[DFT-PBE] Cs₂H₂SeSO₈ (space group #7) (remark: doubtful: it includes the strain energy of another functional's geometry): ΔH_mix relative to CsHSO₄ (P21/c) and CsHSeO₄ (P21/c) = 0.723 meV per atom
[DFT-PBE] Cs₄H₄SeS₃O₁₆ (space group #1): ΔH_mix relative to CsHSO₄ (P21/c) and CsHSeO₄ (P21/c) = 0.628 meV per atom